DFT results

With DFT-r2SCAN, we obtain for orthorhombic ditantalum pentoxide in C222₁ a heat of formation of -3.09 eV atom⁻¹. As measured, Ta2O5 (phase not stated) has a formation enthalpy of -2031.8 kJ/mol. Calculations on cubic Hf₆Pd₁₆Al₇ in Fm-3m with DFT (LDA) yield a calculated VBM–CBM gap of 0.00 eV. With DFT-r2SCAN, we obtain for the (11-21) face of trigonal Pt₃AuPb₄ in P-3m1 a γ_surf of 0.76 J/m^2. With DFT-r2SCAN, we obtain for cubic Y₄C₃ in I-43d a bulk modulus B0 of 81 GPa. Calculations on TiOI2 in Cmc21 with DFT-r2SCAN yield a magnetic moment of 0.00 Bohr magnetons per atom. With DFT-r2SCAN, we obtain for the (10-10) face of hexagonal LiPb₃SiSe₄Br₃ in P6₃ (same orientation, cut at a different position) a γ_surf of 0.20 J/m^2. With DFT-r2SCAN, we obtain for monoclinic Cs₈(NO₂)(N₃)₇ in Pc a self-trapped hole (STH) binding energy of 1.41 eV and an energy of the self-trapped hole level above the valence band maximum of 3.11 eV. Calculations on hexagonal Ca₇GdOF₁₅ in P-6m2 with DFT-r2SCAN (remark: the magnetic order is undecided) yield a largest site-resolved magnetic moment of 6.67 Bohr magnetons. Calculations on tetragonal NaPd₄Si₄ in I422 with DFT-r2SCAN yield an average volume per atom of 17.4 Å^3/atom. Calculations on tetragonal AgPH₂S in P4₁ with r²SCANh yield a magnetic moment of 0.00 Bohr magnetons per atom. With DFT-HSE06, we obtain for hexagonal Ca₃SbN in P6₃/mmc a calculated VBM–CBM gap of 1.67 eV. With DFT-r2SCAN, we obtain for Ti2CuHg in P4/nmm a shear modulus μ of 48 GPa and a Young modulus of 127 GPa. Calculations on monoclinic Ni₂Ga₃ in Cm with DFT-r2SCAN yield a heat of formation of -0.37 eV atom⁻¹. With DFT-r2SCAN, we obtain for Y6Ni23 in P3m1 a heat of formation of -0.26 eV atom⁻¹. Calculations on the (221) face of tetragonal ZrGaAl₂ in P4/mmm with DFT-PBEsol yield an E_vac − EF of 4.18 eV. With r²SCAN+rVV10, we obtain for tetragonal Li₂Co₂Ga₃ in I4/mmm a bulk modulus B0 of 51 GPa. Calculations on Ga2Si2O7 in C2/c with DFT-r2SCAN yield a shear modulus μ of 72 GPa and a Young modulus of 182 GPa. Calculations on orthorhombic Ba₂InAlO₅ in Imma with DFT-HSE06 yield a calculated Eg^dir of 3.28 eV, a ρ_calc of 6.01 g/cm^3 and an energy relative to competing phases of -19 meV per atom. Calculations on the (101) face of tetragonal SmPS₄ in I4₁/acd with HSE06, as a correction to r²SCAN (remark: 4f levels left out) yield an EA (HSE06) of 3.34 eV. Calculations on monoclinic PbCd₂HfO₆ in P2₁/c with DFT-r2SCAN yield a heat of formation of -1.92 eV atom⁻¹. Calculations on the (001) face of tetragonal Sc₂AsP in P4/nmm with DFT-r2SCAN yield a γ_surf of 0.70 J/m^2. Calculations on tetragonal LuTa₄Re₃Os₂ in P4/mmm with DFT-r2SCAN yield an average volume per atom of 16.6 Å^3/atom. With DFT-r2SCAN, we obtain for rhombohedral Sm₆WO₁₂ in R-3 a bulk modulus B0 of 149 GPa. Calculations on monoclinic Pr₄PdO₇ in C2/m with r²SCAN+rVV10 yield an electron effective mass of 0.54 mₑ.